crystal	space group	case	functional	remark	result
half-Heusler TaIrGe	-	point defect Ru_Ir, 1 of 8 replaced	optB88-vdW	doubtful: it includes the strain energy of another functional's geometry	substitution energy 1.3 eV
MgHfRhGa	F-43m	neutral Ga vacancy, 32-atom cell, from the pure elements	PET-OMAD-S (machine-learned potential)	-	defect formation energy 1.2 eV
monoclinic Ta2Ti6Si5Ge3	Pm	point defect Zr_Ta (next to 3 Ge, 5 Si, 2 Ta and 2 Ti), 1 of 4 replaced	r2SCAN	-	lattice constant a 8.767 Å; lattice constant b 3.647 Å; lattice constant c 8.714 Å; mean distance from the doped site to its 12 nearest neighbours 2.920 Å; change in volume per atom 1.136 %
hexagonal cobalt silicide Co3Si	P63/mmc	point defect Ti_Si, 1 of 6 replaced	HSE06	-	density of states within about 0.4 eV of the Fermi level 0.492 states/eV per atom
(100)-oriented tetragonal cobalt distannide surface	I4/mcm	thickness t = 9.4 Å	r2SCAN+rVV10	-	density of states within about 0.2 eV of the Fermi level 0.663 states/eV per atom
(010)-oriented orthorhombic gadolinium monosilicide surface	Pnma	thickness t = 3.8 Å	HSE06	doubtful: the gap is so narrow that the bands may be crossed or inverted	calculated band gap 0.1 eV
Ra2ZnBi2	Ibam	-	PET-MAD-S 1.6 (machine-learned potential)	without LO-TO splitting	top optical phonon 143 cm⁻¹
tetragonal intermetallic Sr3Ir4Ga4	I-42m	point defect Sn_Ga, 1 of 12 replaced	PET-MAD-S 1.6 (machine-learned potential)	-	substitution energy 0.2 eV
ScRhTe	F-43m	-	HSE06	-	calculated band gap 1.1 eV
alpha-tin	Fd-3m	point defect Te_Sn, 1 of 32 replaced	HSE06	-	substitution energy 1.1 eV
TaWMo3N5	P3m1	-	r2SCAN+rVV10	-	density of states within about 0.4 eV of the Fermi level 0.484 states/eV per atom
cotunnite HfO2	Pnma	Fe substituting for Hf, 1 in 8	r2SCAN+rVV10	-	net spin moment of the cell 4 μB; largest spin moment on one atom 3.052 μB
cubic intermetallic V7Ni	Im-3m	point defect Va_Ni^{×}, 32-atom host supercell	vdW-DF3-opt2	-	density of states within about 0.4 eV of the Fermi level 1.326 states/eV per atom
MoZr2N3	P21/m	-	PBEsol	-	volume 11 Å³ per atom
trigonal chromium vanadium telluride Cr4VTe8	P-3m1	point defect Ti_Cr (8-fold site), 1 of 8 replaced	PBEsol+DMFT	-	largest lasting moment of a d shell in the paramagnet 3.217 μB; largest instantaneous moment of a d shell 3.458 μB
triclinic Ca2Hf2Ge2O9Cl	P1	dopants on nearby sites	MS0	-	calculated widest gap near the Fermi level 3.079 eV; calculated gap between filled and empty levels 3.079 eV
(110)-oriented orthorhombic intermetallic Ti3Sn surface	Cmcm	thickness t = 5.0 Å	PET-OMAD-S (machine-learned potential)	-	surface energy 1.6 J/m²
wolframite-type GaTaO4	P2/c	Gd substituting for Ta, 1 in 4	PBEsol	-	net spin moment of the cell 5 μB; largest spin moment on one atom 6.607 μB
rhombohedral intermetallic Pd4Ag	R-3m	point defect Vac_Pd^{×} (next to 12 Pd), 35-atom host supercell	MS0	-	density of states within about 0.4 eV of the Fermi level 1.247 states/eV per atom
rhombohedral HgIn4P4S	R3m	point defect Cd_In (site 2 of 4), 1 of 16 replaced	LDA	doubtful: it includes the strain energy of another functional's geometry	substitution energy 1.1 eV
triclinic intermetallic Y3Au7Ga4	P-1	point defect Vac_Au^{×} (next to 6 Au, 2 Ga and 4 Y), 28-atom supercell, referenced to the pure elements	r2SCAN	doubtful: a label or description may not fit the structure that was computed	defect formation energy 0.8 eV
TlSe-type indium monotelluride	-	point defect Ca_In (10-fold site), 1 of 16 replaced	r2SCAN	-	lattice constant a 8.461 Å; lattice constant c 7.286 Å; change in volume per atom -2.226 %
TaSiP	-	(100)-oriented film, ~8 Å thick, indexed on the ordered crystal's axes, outermost Ta replaced by Nb	PBEsol+DMFT	-	largest lasting moment of a d shell in the paramagnet 0.142 μB; largest instantaneous moment of a d shell 1.748 μB; mass enhancement of the quasiparticles 1.068
trigonal cobalt technetium chloride CoTcCl6	P-31m	point defect Tc_Cl^{×}, 24-atom supercell, referenced to the pure elements	rVV10	doubtful: the cell isn't fully relaxed	defect formation energy 3.7 eV